Calculated properties

a free-standing (100) film of 12 cation layers cut from monoclinic (P21/c) HfO2, bare | r2SCAN+rVV10 (remark: not checked against measurements) | in-plane surface stress τ in the direction of the 5.18 Å cell vector (positive in tension) 0.79 N/m | surface stress perpendicular to the 5.18 Å cell edge (tensile positive) -0.29 N/m | unsigned shear surface stress along the cell's 5.18 Å side 0.00 N/m